DFT results

formula & case & functional & remark & result \\
\hline
freestanding HfO$_{2}$ membrane with (001) faces and 6 cation layers, derived from the monoclinic P21/c polymorph & (2×1) surface supercell, unpassivated, 1 Ca_Hf + 1 V_O per 53 Å², dopants in the central layers & r2SCAN on r2SCAN+rVV10 geometries & not checked against measurements & solution energy (taking up rock-salt CaO and giving off monoclinic HfO2) 1.694 eV per Ca; magnitude of the change on doping in the vacuum-level step 0.28 eV \\
free-standing (101) slab of tetragonal (P42/nmc) Hf$_{0.5}$Zr$_{0.5}$O$_{2}$ with 6 cation layers & indices on a 3.6×3.6×5.2 Å cell, alternating Hf and Zr planes, no adsorbates, 1 Ca substituting Hf plus 1 O vacancy per 45 Å² supercell, dopants in the mid-film layers & one-shot HSE06 on r2SCAN+rVV10 orbitals and geometries & not checked against measurements; the doped film is only metastable; includes a rearrangement of a face & solution energy (taking up rock-salt CaO and giving off monoclinic HfO2) -0.243 eV per Ca \\